Computed values

When ZrSnO4 (P2/c) is calculated with QSGW, the minimum direct band gap (QSGW) is 7.05 eV. When ThSiO4 (P2_1/c) is calculated with r2SCAN, the computed E_gap is 5.36 eV. When MgTi2N3 (Immm) is calculated with r2SCAN, the K_0 is 250 GPa. When Ti3Mn (Fm-3m) (double counting: fixed, kelvin: 600) is calculated with r2SCAN+DMFT at 600 K with a fixed double counting, paramagnetic, the PM-state E_gap (DMFT) is 0.0 eV, the m*/m_DFT from DMFT is 1.32 and the Sommerfeld coefficient γ per formula unit from DMFT is 23.6 mJ/(mol K²).